DFT results

## aluminum oxyfluoride (AlOF) in P2$_1$/c, No. 14
r²SCAN results
elastic constant C$_{46}$: -2.3 GPa

## Ni$_2$SnBi in Pmmn, No. 59
r²SCAN results
elastic constant C$_{11}$: 171 GPa
elastic constant C$_{12}$: 83.7 GPa
elastic constant C$_{13}$: 86.8 GPa
elastic constant C$_{22}$: 174 GPa
elastic constant C$_{23}$: 82.5 GPa
elastic constant C$_{33}$: 163 GPa

## RhGeSe$_4$ in C2/m, No. 12
r2SCAN+rVV10 results
elastic constant C$_{44}$: 38.7 GPa
elastic constant C$_{55}$: 32.1 GPa
elastic constant C$_{66}$: 31.3 GPa
elastic constant C$_{15}$: -9.0 GPa
elastic constant C$_{25}$: -13.0 GPa
elastic constant C$_{35}$: -36.4 GPa

## MnH2CPO6 in C2/m, #12
r2SCAN+U results
elastic constant C$_{44}$: 5.3 GPa
elastic constant C$_{55}$: 48.2 GPa
elastic constant C$_{66}$: 17.6 GPa
elastic constant C$_{15}$: -16.0 GPa
elastic constant C$_{25}$: -14.8 GPa
elastic constant C$_{35}$: 0.4 GPa

## CaY$_4$Mg$_5$ in P4/mmm, No. 123
r²SCAN results
elastic constant C$_{11}$: 54.9 GPa
elastic constant C$_{12}$: 33.3 GPa
elastic constant C$_{13}$: 32.2 GPa
elastic constant C$_{33}$: 53.6 GPa
elastic constant C$_{44}$: 40.1 GPa
elastic constant C$_{66}$: 41.8 GPa

## Hf$_3$TiO$_8$ in P$\bar{1}$, No. 2
r²SCAN results
elastic constant C$_{44}$: 81.3 GPa
elastic constant C$_{55}$: 115 GPa
elastic constant C$_{66}$: 84.1 GPa
elastic constant C$_{14}$: 18.1 GPa
elastic constant C$_{15}$: 18.6 GPa
elastic constant C$_{16}$: 36.1 GPa

## Sr$_2$Ag$_6$Sn in P$\bar{3}$m1, No. 164
r²SCAN results
elastic constant C$_{11}$: 71.2 GPa
elastic constant C$_{12}$: 41.6 GPa
elastic constant C$_{13}$: 58.0 GPa
elastic constant C$_{33}$: 73.2 GPa
elastic constant C$_{44}$: 12.0 GPa
elastic constant C$_{14}$: 9.6 GPa

## RuRhZnSn in F-43m
r²SCAN results
elastic constant C$_{11}$: 305 GPa
elastic constant C$_{12}$: 148 GPa
elastic constant C$_{44}$: 105 GPa

## C$_4$H$_4$O$_4$Pb in P2$_1$/c, No. 14
r2SCAN+rVV10 results
elastic constant C$_{44}$: 15.2 GPa
elastic constant C$_{55}$: 8.2 GPa
elastic constant C$_{66}$: 12.1 GPa
elastic constant C$_{15}$: 2.0 GPa
elastic constant C$_{25}$: 3.1 GPa
elastic constant C$_{35}$: -5.5 GPa

## Mn$_2$Pt$_5$Ga in Pbam, No. 55
r²SCAN results
elastic constant C$_{44}$: 92.8 GPa
elastic constant C$_{55}$: 99.1 GPa
elastic constant C$_{66}$: 46.4 GPa

## C18H20N2NiO4 in P-1
r2SCAN+rVV10 results
elastic constant C$_{11}$: 28.0 GPa
elastic constant C$_{12}$: 13.9 GPa
elastic constant C$_{13}$: 10.4 GPa
elastic constant C$_{22}$: 17.9 GPa
elastic constant C$_{23}$: 6.7 GPa
elastic constant C$_{33}$: 28.8 GPa

## PdIrSe$_4$ in P2/m, No. 10
r2SCAN+rVV10 results
elastic constant C$_{44}$: 40.7 GPa
elastic constant C$_{55}$: 22.1 GPa
elastic constant C$_{66}$: 31.7 GPa
elastic constant C$_{15}$: 3.5 GPa
elastic constant C$_{25}$: -3.1 GPa
elastic constant C$_{35}$: 27.8 GPa

## PtCu2Zn5 in I4/mmm
r²SCAN results
elastic constant C$_{11}$: 194 GPa
elastic constant C$_{12}$: 92.7 GPa
elastic constant C$_{13}$: 139 GPa
elastic constant C$_{33}$: 146 GPa
elastic constant C$_{44}$: 86.2 GPa
elastic constant C$_{66}$: 48.3 GPa

## MgNi$_4$P$_2$ in P4$_2$/mnm, No. 136
r²SCAN results
elastic constant C$_{11}$: 239 GPa
elastic constant C$_{12}$: 131 GPa
elastic constant C$_{13}$: 144 GPa
elastic constant C$_{33}$: 265 GPa
elastic constant C$_{44}$: 72.9 GPa
elastic constant C$_{66}$: 70.9 GPa

## CsHoZnTe$_3$ in Cmcm, No. 63
r2SCAN+rVV10 results
elastic constant C$_{44}$: 8.2 GPa
elastic constant C$_{55}$: 18.6 GPa
elastic constant C$_{66}$: 15.7 GPa

## CuP$_4$N$_7$ in Pmn2$_1$, No. 31
r²SCAN results
elastic constant C$_{11}$: 288 GPa
elastic constant C$_{12}$: 96.7 GPa
elastic constant C$_{13}$: 44.6 GPa
elastic constant C$_{22}$: 337 GPa
elastic constant C$_{23}$: 37.4 GPa
elastic constant C$_{33}$: 266 GPa